{"formula": "Au2Zn3", "sg": "Cmcm, no. 63", "xc": "r²SCAN", "electrons per atom (filled shells, Au 5d)": 9.8, "band centre from the Fermi level (filled shells, Au 5d) [eV]": -5.22, "electrons per atom (filled shells, Zn 3d)": 10, "band centre from the Fermi level (filled shells, Zn 3d) [eV]": -7.89}